Simulation summary

tetragonal Ti2AlAg [P4/mmm, no. 123]; PBEsol+DMFT; largest lasting moment of a d shell in the paramagnet 0.468 μB; largest instantaneous moment of a d shell 1.710 μB; mass enhancement of the quasiparticles 1.503
monoclinic Ta5Ru [C2/m, no. 12], ε_[010] = +3%, uniaxial; PBEsol+DMFT; largest lasting moment of a d shell in the paramagnet 0.064 μB; largest instantaneous moment of a d shell 1.512 μB; mass enhancement of the quasiparticles 1.020
cubic Au3VSe4 [P-43m, no. 215]; PBEsol+DMFT; largest lasting moment of a d shell in the paramagnet 0.116 μB; largest instantaneous moment of a d shell 1.813 μB
tetragonal Nb5Re [P4/mmm, no. 123]; PBEsol+DMFT; largest lasting moment of a d shell in the paramagnet 0.111 μB; largest instantaneous moment of a d shell 1.740 μB; mass enhancement of the quasiparticles 1.095
MnAl5 [P-62m]; PBEsol+DMFT; largest lasting moment of a d shell in the paramagnet 0.352 μB; largest instantaneous moment of a d shell 2.011 μB; mass enhancement of the quasiparticles 1.353
monoclinic MgMn5SSe5 [Cm, no. 8], using the Ca5MgSSe5 cell parameters; PBEsol+DMFT; largest lasting moment of a d shell in the paramagnet 4.856 μB; largest instantaneous moment of a d shell 4.871 μB
NdFeSi3 [I4mm]; PBEsol+DMFT; largest lasting moment of a d shell in the paramagnet 0.139 μB; largest instantaneous moment of a d shell 1.613 μB; mass enhancement of the quasiparticles 1.172
orthorhombic CuCrO2 [Cmcm, no. 63], +3% [100] uniaxial strain, lateral dimensions fixed; PBEsol+DMFT; largest lasting moment of a d shell in the paramagnet 2.910 μB; largest instantaneous moment of a d shell 3.055 μB
tetragonal TiNbN [P4/nmm, no. 129]; PBEsol+DMFT; largest lasting moment of a d shell in the paramagnet 0.099 μB; largest instantaneous moment of a d shell 1.734 μB; mass enhancement of the quasiparticles 1.137
TiV3CN3 [Pm-3m]; PBEsol+DMFT; largest lasting moment of a d shell in the paramagnet 0.408 μB; largest instantaneous moment of a d shell 1.788 μB; mass enhancement of the quasiparticles 1.526
tetragonal MgPd5As [P4/mmm, no. 123]; PBEsol+DMFT; largest lasting moment of a d shell in the paramagnet 0.000 μB; largest instantaneous moment of a d shell 0.650 μB; mass enhancement of the quasiparticles 1.018
1T-PdSe2, external pressure of 2 GPa; PBEsol+DMFT; largest lasting moment of a d shell in the paramagnet 0.035 μB; largest instantaneous moment of a d shell 0.946 μB; mass enhancement of the quasiparticles 1.032